Computed values

compound & space group & theory & result \\
\hline
WCo2Rh & Cmcm & r²SCAN & mean atoms-in-molecules (AIM) charge on W 0.87 e; mean atoms-in-molecules (AIM) charge on Co -0.08 e; mean atoms-in-molecules (AIM) charge on Rh -0.70 e \\
La₈Rh₅Ag & I-4, no. 82 & r²SCAN & mean atoms-in-molecules (AIM) charge on La 1.23 e; mean atoms-in-molecules (AIM) charge on Rh -1.72 e; mean atoms-in-molecules (AIM) charge on Ag -1.21 e \\
SbP3O9 & C2221 & r²SCAN & mean atoms-in-molecules (AIM) charge on Sb 2.26 e; mean atoms-in-molecules (AIM) charge on P 3.88 e; mean atoms-in-molecules (AIM) charge on O -1.55 e \\
Ba₂Au₂In & Cmmm, no. 65 & r²SCAN & mean atoms-in-molecules (AIM) charge on Ba 1.25 e; mean atoms-in-molecules (AIM) charge on Au -0.92 e; mean atoms-in-molecules (AIM) charge on In -0.65 e \\
TlAgCo2Br6 & C2/c & r²SCAN+U+rVV10 & mean atoms-in-molecules (AIM) charge on Tl 0.70 e; mean atoms-in-molecules (AIM) charge on Ag 0.55 e; mean atoms-in-molecules (AIM) charge on Co 1.09 e; mean atoms-in-molecules (AIM) charge on Br -0.57 e \\
CsAs₂Te₄ & P1, no. 1 & r²SCAN+rVV10 & mean atoms-in-molecules (AIM) charge on Cs 0.77 e; mean atoms-in-molecules (AIM) charge on As 0.05 e; mean atoms-in-molecules (AIM) charge on Te -0.22 e \\
CsCaAsO₄ & P2₁/m, no. 11 & r²SCAN & mean atoms-in-molecules (AIM) charge on Cs 0.89 e; mean atoms-in-molecules (AIM) charge on Ca 1.63 e; mean atoms-in-molecules (AIM) charge on As 2.73 e; mean atoms-in-molecules (AIM) charge on O -1.31 e \\
BaIn₄I₆ & Cm, no. 8 & r²SCAN+rVV10 & mean atoms-in-molecules (AIM) charge on Ba 1.49 e; mean atoms-in-molecules (AIM) charge on In 0.61 e; mean atoms-in-molecules (AIM) charge on I -0.66 e \\
Y2GeO5 & Pnma & r²SCAN & mean atoms-in-molecules (AIM) charge on Y 2.27 e; mean atoms-in-molecules (AIM) charge on Ge 2.49 e; mean atoms-in-molecules (AIM) charge on O -1.40 e \\
Zr3Al3C5 & P63/mmc & r²SCAN & mean atoms-in-molecules (AIM) charge on Zr 1.97 e; mean atoms-in-molecules (AIM) charge on Al 2.37 e; mean atoms-in-molecules (AIM) charge on C -2.60 e \\
ScZr2TaO & P4/mmm & r²SCAN & mean atoms-in-molecules (AIM) charge on Sc 1.40 e; mean atoms-in-molecules (AIM) charge on Zr 0.95 e; mean atoms-in-molecules (AIM) charge on Ta -1.77 e; mean atoms-in-molecules (AIM) charge on O -1.53 e \\
Y7Sc & Fm-3m & r²SCAN & mean atoms-in-molecules (AIM) charge on Y 0.19 e; mean atoms-in-molecules (AIM) charge on Sc -0.73 e \\